At the r2SCAN+rVV10 level, an O-for-N substitution in Sr₃MgN [#221] (1 out of 8) (remark: doubtful) shows a substitution energy of -4.16 eV.
At the HSE level, a P-for-B substitution in Co₂₁Ga₂B₆ [#225] (1 out of 6) (remark: doubtful: it includes the strain energy of another functional's geometry) shows a substitution energy of -1.18 eV.
At the rev-vdW-DF2 level, a Cl-for-S substitution (site 5 of 5) in HgZn₅S₅Se [#156] (1 out of 20) (remark: doubtful: it includes the strain energy of another functional's geometry) shows a substitution energy of 1.07 eV.
At the PET-OMat-S+D3(BJ) (machine-learned potential) level, Se substituting for Al in beta-Al2TiO5 [Cmcm] (1 in 12) shows a substitution energy of 8.03 eV.
At the GGA-PBEsol level, a Ru-for-Co substitution in CoAg [#166] (1 out of 16) shows a substitution energy of 0.28 eV.
According to GGA-PBEsol, Sb substituting for Sn in Ba2Sr3Ga5Sn [P-6m2] (1 in 4) (remark: doubtful) has a substitution energy of -0.74 eV.
At the r2SCAN+D3(BJ)-ATM+SOC level, an As-for-P substitution (7-fold site) in Sc₃P₂ [#62] (1 out of 16) (remark: doubtful: it includes the strain energy of another functional's geometry) shows a substitution energy of 0.34 eV.
At the GGA-PBEsol level, Pb substituting for Ta in Ti3Ta2C4 [C2/m] (1 in 6) shows a substitution energy of 5.25 eV.
At the GGA-PBEsol level, a Te-for-Se substitution (next to 4 Sr and 2 Y) in Sr₄YSe₅ [#87] (1 out of 15) shows a substitution energy of 0.86 eV.
According to DFT-LDA, a Ge-for-In substitution in InAsS [#11] (1 out of 8) has a substitution energy of 1.00 eV.
According to r2SCAN+SOC, an Al-for-Si substitution in Hf₂PdSi₂ [#71] (1 out of 16) has a substitution energy of 0.88 eV.
According to r²SCAN, a Te-for-P substitution in a sheet of LiAlP₂S₆ (1 out of 8) (remark: doubtful: it includes the strain energy of another functional's geometry) has a substitution energy of 3.38 eV.
At the GGA-PBEsol level, a Cu-for-Au substitution in Sr₈RhAu₂ [#12] (1 out of 6) shows a substitution energy of 1.73 eV.
According to HSE, Si substituting for Ge in SrCuPtGe2 [I-4m2] (1 in 10) has a substitution energy of -0.17 eV.
At the HSE level, a Ca-for-Sc substitution in Sc₂CrSbO₈ [#65] (1 out of 8) (remark: doubtful: it includes the strain energy of another functional's geometry) shows a substitution energy of 4.90 eV.
According to HSE, a W-for-vanadium substitution (site 1 of 2) in VSb₂Se₄ [#2] (1 out of 4) (remark: doubtful: it includes the strain energy of another functional's geometry) has a substitution energy of 4.48 eV.
According to r²SCAN, Hf substituting for Nb in Ti3Nb2Ru5 [P-1] (1 in 6) has a substitution energy of -1.09 eV.
According to HSE, a S-for-Te substitution (site 1 of 2) in ordered BeSe₀.₂₅Te₀.₇₅ [#115] (1 out of 24) has a substitution energy of -0.95 eV.
At the MACE-MPA-0 (machine-learned potential) level, a Sn-for-Pb substitution in PbRu₂TiO₆ [#146] (1 out of 4) shows a substitution energy of -0.39 eV.
At the PET-OMat-S (machine-learned potential) level, an Al-for-Cd substitution in CsMg₂Cd₂As₃ [#47] (1 out of 8) shows a substitution energy of -0.16 eV.
According to GGA-PBEsol, a Ga-for-Rh substitution in CaRhN [#131] (1 out of 8) has a substitution energy of 0.42 eV.
According to PBEsol+D3(BJ), Hg substituting for Ga (site 3 of 5) in In3Ga5TeSe7 [P3m1] (1 in 15) (remark: doubtful: it includes the strain energy of another functional's geometry) has a substitution energy of 0.71 eV.
According to GGA-PBEsol, an Ir-for-Hf substitution in Hf₂Ge [#140] (1 out of 16) has a substitution energy of 1.16 eV.
At the MS1 level, a Mo-for-Mg substitution in ringwoodite (Mg₂SiO₄) (1 out of 16) (remark: doubtful: it includes the strain energy of another functional's geometry) shows a substitution energy of 5.17 eV.